Simulation summary

Fe<sub>4</sub>Pt<sub>5</sub> (I4/mmm) | r2SCAN | softest optical mode frequency at q = 0 (negative if unstable) 47.53 cm^-1
kesterite-type copper zinc tin sulfide, (001) plane strained biaxially by +3.6%, remaining dimensions unchanged | r2SCAN | softest optical mode frequency at q = 0 (negative if unstable) 73.82 cm^-1